When Fe3Si (Fm-3m) is measured, the band gap is 0 eV (metallic, no gap). v2-sregTM predicts that Fe3Si (P63/mmc) has a calculated band gap of 0.00 eV.